Calculated properties

Crystal & Symmetry & Case & Functional & Remark & Result \\
\hline
zirconium trialuminide & C2/m, #12 & neutral point defect V$_{\mathrm{Zr}}$, calculated in a cell of 32 atoms & DFT (PBE) & - & electronic density of states near the Fermi level (within about 0.4 eV) 0.312 states/eV per atom \\
Sn & Fm-3m & - & DFT (PBE) & - & electronic density of states near the Fermi level (within about 0.2 eV) 0.547 states/eV per atom; average Fermi velocity 14.54 10⁵ m/s \\
GeSiO$_4$ & C2, #5 & - & DFT (PBEsol) & doubtful & ⟨d$_{NN}$⟩ 1.674 angstrom \\
NbMo$_2$ & P$\bar{3}$m1, #164 & (10$\bar{1}$0) surface, 15.5 Å thin film & WC & doubtful: it includes the strain energy of another functional's geometry & surface energy 3.16 J m⁻² \\